{"compound": "TaPd", "space_group": "P4/nmm, No. 129", "system": "+3% biaxial strain parallel to (001)", "method": "EAM (force field)", "average volume per atom [Å^3/atom]": 17.3}
{"compound": "C5H5NO3S", "space_group": "P21/c", "system": "at 4 GPa", "method": "r2SCAN+D3(BJ)", "remark": "without LO-TO splitting", "highest optical phonon frequency at Γ [cm⁻¹]": 3310}
{"compound": "KLuTe₂", "space_group": "R3̄m, No. 166", "method": "PBEsol+SOC", "average electron effective mass [m_e]": 0.42}
{"compound": "Ag₈Pb", "space_group": "I4/mmm, No. 139", "system": "lattice parameters set to Ag₈Ga values", "method": "OFR2", "density of states N(E) averaged over approximately EF ± 0.2 eV [states/eV per atom]": 0.231}
{"compound": "Tl3SeO3F3", "space_group": "R3m", "method": "SevenNet-0 (machine-learned potential)", "remark": "without LO-TO splitting", "highest optical phonon frequency at Γ [cm⁻¹]": 717}
{"compound": "HfTiAu₂", "space_group": "C2/m, No. 12", "system": "uniaxial [100] strain of +3.6%", "method": "PET-OMat-S (machine-learned potential)", "strain energy Es [meV/atom]": 8.920, "tension-positive uniaxial stress [GPa]": 4.333}
{"compound": "LaNd₂SnO", "space_group": "P4/mmm, No. 123", "method": "PBEsol+SOC", "density of states N(E) averaged over approximately EF ± 0.2 eV [states/eV per atom]": 2.417, "maximum local spin moment [Bohr magnetons]": 3.227, "largest magnitude of the atomic orbital moment μL [Bohr magnetons]": 1.956}
{"compound": "KTlZn₂P₂", "space_group": "P3̄m1, No. 164", "method": "SevenNet-l3i5 (machine-learned potential)", "E_form [eV/atom]": -0.31}